{"compound": "rhombohedral BiMg2GaO6", "space_group": "R3, no. 146", "system": "carriers: electrons", "method": "a model fitted to full electron-phonon transport (PBEsol, on bands fitted to HSE06's)", "peak directionally averaged thermoelectric power factor for electrons, predicted by a model fit to full matrix elements [μW/(cm K²)]": 4.7}